Ni2WSe4 (space group I-42m) was studied in r²SCAN+rVV10, where its average Bader volume of Ni equals 13.6 Å³, its average Bader volume of W equals 16.1 Å³ and its average Bader volume of Se equals 28.7 Å³.
Within r²SCAN+rVV10, NbSe2ICl (space group #2) is found to have an average Bader volume of Nb of 13.3 Å³, an average Bader volume of Se of 26.8 Å³, an average Bader volume of I of 40.4 Å³ and an average Bader volume of Cl of 26.5 Å³.
Within r²SCAN+rVV10, RbHgZnCl5 (space group #15) is found to have an average Bader volume of Rb of 27.4 Å³, an average Bader volume of Hg of 20.5 Å³, an average Bader volume of Zn of 12.6 Å³ and an average Bader volume of Cl of 32.0 Å³.
Zr2FeGe (space group #11) was studied in r²SCAN, where its average Bader volume of Zr equals 15.6 Å³, its average Bader volume of Fe equals 18.9 Å³ and its average Bader volume of Ge equals 22.9 Å³.
Zr4AuC2 (space group #63) was studied in r²SCAN, where its average Bader volume of Zr equals 14.3 Å³, its average Bader volume of Au equals 28.8 Å³ and its average Bader volume of C equals 15.8 Å³.
Within r²SCAN, MgCu14Ga (space group Amm2) is found to have an average Bader volume of Mg of 5.0 Å³, an average Bader volume of Cu of 12.3 Å³ and an average Bader volume of Ga of 14.4 Å³.
Ca2Ni3Ga2 (space group #12) was studied in r²SCAN, where its average Bader volume of Ca equals 14.8 Å³, its average Bader volume of Ni equals 19.0 Å³ and its average Bader volume of Ga equals 19.3 Å³.
Within r²SCAN+rVV10, MgInBi2 (space group #123) is found to have an average Bader volume of Mg of 7.8 Å³, an average Bader volume of In of 27.3 Å³ and an average Bader volume of Bi of 38.1 Å³.
Tl3Cd2NiF9 (space group P-3m1) was studied in r²SCAN+U, where its average Bader volume of Tl equals 26.7 Å³, its average Bader volume of Cd equals 13.4 Å³, its average Bader volume of Ni equals 8.6 Å³ and its average Bader volume of F equals 13.5 Å³.
YSeF (space group P21/m) was studied in r²SCAN, where its average Bader volume of Y equals 14.0 Å³, its average Bader volume of Se equals 36.6 Å³ and its average Bader volume of F equals 13.6 Å³.
MnAl (space group #141) was studied in r²SCAN, where its average Bader volume of Mn equals 15.9 Å³ and its average Bader volume of Al equals 11.9 Å³.
NbMo4 (space group #12) was studied in r²SCAN, where its average Bader volume of Nb equals 14.7 Å³ and its average Bader volume of Mo equals 16.4 Å³.